* CuInO (C2/c, #15), P = 2.5 GPa: PBEsol (remark: doubtful: the average over energy may be far from the value at the Fermi level itself, and can even change the other way) electronic DOS in a window of about ±0.4 eV centered on the Fermi energy 0.213 states/eV per atom
* Al2Ga4N3PSb2 (Pm, #6), +2.4% axial strain in the [001] direction: PBEsol electronic DOS in a window of about ±0.4 eV centered on the Fermi energy 0.224 states/eV per atom, applied uniaxial stress (σ > 0 for tension) 2.851 GPa
* Fe8ScTa3 (P3m1, #156), ferromagnetic: WC electronic DOS in a window of about ±0.4 eV centered on the Fermi energy 1.078 states/eV per atom, degree of spin polarisation around EF -6.15 %, largest single-site spin moment (m_max) 1.747 μ_B
* Al2NbNi9 (P4/mmm, #123), -1.5% axial strain in the [100] direction: PBEsol (remark: doubtful) electronic DOS in a window of about ±0.4 eV centered on the Fermi energy 0.498 states/eV per atom
* C7Ta4Ti2W (Cm, #8), biaxial ε∥ = -1.6%, (001) plane: PBE (remark: doubtful: the average over energy may be far from the value at the Fermi level itself, and can even change the other way) electronic DOS in a window of about ±0.4 eV centered on the Fermi energy 0.322 states/eV per atom
* As4Hf3 (I-43d, #220): PBEsol electronic DOS in a window of about ±0.4 eV centered on the Fermi energy 0.204 states/eV per atom
* PbGe2 (P-6m2): rSCAN electronic DOS in a window of about ±0.4 eV centered on the Fermi energy 0.191 states/eV per atom
* C5Si5SnTa (P3, #143), +3% axial strain in the [11-20] direction: PBE electronic DOS in a window of about ±0.4 eV centered on the Fermi energy 0.231 states/eV per atom, energy difference ΔE with respect to the unstrained lattice 6.627 meV atom⁻¹, applied uniaxial stress (σ > 0 for tension) 5.722 GPa
* Sb (P6/mmm, #191), P = 1 GPa: PBEsol electronic DOS in a window of about ±0.4 eV centered on the Fermi energy 0.579 states/eV per atom
* Al4HfZrC5 (R3m): BLYP electronic DOS in a window of about ±0.4 eV centered on the Fermi energy 0.150 states/eV per atom
* CoNi2RuSi8 (Cmmm, #65), biaxial ε∥ = +1.5%, (001) plane: r2SCAN electronic DOS in a window of about ±0.4 eV centered on the Fermi energy 0.243 states/eV per atom, energy difference ΔE with respect to the unstrained lattice 5.394 meV atom⁻¹, mean in-plane normal stress in the tension-positive convention 4.303 GPa
* NbMo2ReS8 (P3m1), +3% biaxial strain in the (0001) plane, other dimensions held: rev-vdW-DF2 electronic DOS in a window of about ±0.4 eV centered on the Fermi energy 0.384 states/eV per atom, degree of spin polarisation around EF 2.84 %, energy difference ΔE with respect to the unstrained lattice 22.35 meV atom⁻¹, mean in-plane normal stress in the tension-positive convention 6.544 GPa
* W3MoFe8 (P3m1), +1% biaxial strain in the (10-10) plane: PBE (remark: doubtful) electronic DOS in a window of about ±0.4 eV centered on the Fermi energy 1.143 states/eV per atom, degree of spin polarisation around EF 9.10 %, largest single-site spin moment (m_max) 1.345 μ_B, energy difference ΔE with respect to the unstrained lattice 3.348 meV atom⁻¹, mean in-plane normal stress in the tension-positive convention 4.452 GPa
* NbS4Se4TaW2 (P-6m2, #187), biaxial ε∥ = +1.6%, (0001) plane: optB88-vdW electronic DOS in a window of about ±0.4 eV centered on the Fermi energy 0.419 states/eV per atom
* B2Mn (P6/mmm, #191): LDA electronic DOS in a window of about ±0.4 eV centered on the Fermi energy 0.313 states/eV per atom, largest single-site spin moment (m_max) 1.970 μ_B [observed: ordered moment = 2.6 μB (for Mn, 77 K)]
* Co3NiSi8 (Pm-3m), -4.5% biaxial strain in the (110) plane, other dimensions held: PW91 (remark: doubtful) electronic DOS in a window of about ±0.4 eV centered on the Fermi energy 0.263 states/eV per atom